Simulation summary

isotropic Eliashberg theory in PBEsol run on AuBe5-type Cu5Zr finished: T_c (isotropic Migdal–Eliashberg) = 0.9 K
isotropic Eliashberg theory in PBEsol run on MoTi2H2 [I4/mmm] finished: T_c (isotropic Migdal–Eliashberg) = 4.3 K
isotropic Eliashberg theory in PBEsol run on Sr2InGe2 [P4/mbm] finished: T_c (isotropic Migdal–Eliashberg) = 4.2 K
isotropic Eliashberg theory in PBEsol run on CuBe [Cmcm] finished: T_c (isotropic Migdal–Eliashberg) = 0.0 K
isotropic Eliashberg theory in PBEsol run on BeCu2 [I4/mmm] finished: T_c (isotropic Migdal–Eliashberg) = 0.0 K
isotropic Eliashberg theory in PBEsol run on Mo2Ti [I4/mmm] finished: T_c (isotropic Migdal–Eliashberg) = 0.0 K
isotropic Eliashberg theory in r²SCAN run on ordered Ta0.5Nb0.5C [R-3m] finished: T_c (isotropic Migdal–Eliashberg) = 12.6 K
isotropic Eliashberg theory in r²SCAN run on RhRuAs2 [Pmn2_1] finished: T_c (isotropic Migdal–Eliashberg) = 1.0 K
isotropic Eliashberg theory in PBEsol run on SnPbTlTe3 [P3m1] finished: T_c (isotropic Migdal–Eliashberg) = 3.7 K
isotropic Eliashberg theory in PBEsol run on PtLaSi [P6_3/mmc] finished: T_c (isotropic Migdal–Eliashberg) = 8.7 K [experiment: PtLaSi (tI12, I41md): superconducting temperature = 3.48 K]
isotropic Eliashberg theory in PBEsol run on KHg2-type Al2Sr finished: T_c (isotropic Migdal–Eliashberg) = 0.0 K
isotropic Eliashberg theory in PBEsol run on Pd3ScH [Pm-3m] finished: T_c (isotropic Migdal–Eliashberg) = 0.0 K
isotropic Eliashberg theory in r²SCAN run on delta-AuSn [P63/mmc] finished: T_c (isotropic Migdal–Eliashberg) = 0.7 K [experiment: superconducting temperature = 1.25 K (B8_1)]
isotropic Eliashberg theory in PBEsol run on tungsten phosphide [I4_1md] finished: T_c (isotropic Migdal–Eliashberg) = 3.6 K [experiment: WP (B31, Pnma): superconducting temperature = 1.01 K]
isotropic Eliashberg theory in PBEsol run on SrBa2Si6 [P-3m1] finished: T_c (isotropic Migdal–Eliashberg) = 0.1 K
isotropic Eliashberg theory in PBEsol run on GaRh3Ca2 [R-3m] finished: T_c (isotropic Migdal–Eliashberg) = 0.1 K